Computed values

compound	symmetry	case	method	remark	result
Al	#225	complex of substitutional Ti_Al with off-centre F_Al, 4.19 Å pair in a 108-site cell, parent sites 2.82 Å apart, no host atom common to both first shells, F–Al coordination number 3	PBEsol on rescaled r²SCAN geometries	the same calculation in r2SCAN missed its lab check on indium's pairs in Cu and Ag; takes r2SCAN's k-mesh correction, which is too large for this functional; may include binding to the vacancy beside F; the interaction reaches far, so further shells and periodic images may matter	binding energy of the complex (positive if association is favoured) -0.165 eV
Sc (single atom) / free-standing pristine 1L 1H-MoTe2	-	-	r²SCAN+rVV10	this method missed its lab check	E_bind at the most favourable binding site, free-atom reference, positive when bound 3.66 eV; transition-state energy for penetration relative to the free atom -1.15 eV; most favorable site energy measured from bulk scandium 0.53 eV; saddle-point energy for Sc permeation through the sheet, relative to bulk Sc 3.04 eV
one chromium atom on an unsupported 1H-MoTe2 monolayer with a pair of tellurium vacancies stacked directly above one another in the two faces	-	-	rev-vdW-DF2 on r²SCAN+rVV10 geometries	the same calculation in r2SCAN+rVV10 missed its lab check	E_bind at the most favourable binding site, free-atom reference, positive when bound 2.52 eV; transition-state energy for penetration relative to the free atom -1.91 eV; ΔE at the most stable site, relative to an adatom on the defect-free sheet -1.42 eV; transition-state energy for passing through the sheet, relative to an adatom on the pristine sheet -0.81 eV
Cu	#225	substitutional Si-Si pair on Cu sites, 108-site supercell, pair separation 3.66 Å, lattice-site separation 3.57 Å, 4 common host neighbors	PBEsol on rescaled r²SCAN geometries	the same calculation in r2SCAN missed its lab check on indium's pairs in Cu and Ag; may not be converged with the k-mesh	binding energy of the complex (positive if association is favoured) -0.035 eV